r²SCAN predicts that ScGa2Al3 [C2/c, no. 15] has a width of the photon-energy range with hyperbolic dispersion of 0.00 eV and an average interband contribution to Im(ε) in the 800–2500 nm range of 62. r2SCAN+rVV10 predicts that RhIn6Sb2 [P-62m, no. 189] has a width of the photon-energy range with hyperbolic dispersion of 0.00 eV and an average interband contribution to Im(ε) in the 800–2500 nm range of 64.